{"compound": "wurtzite ZnS", "space_group": "P63mc", "system": "+3% biaxial strain in the (11-20) plane", "method": "PBEsol", "lowest zone-center optical phonon frequency (negative if imaginary) [1/cm]": 72.36}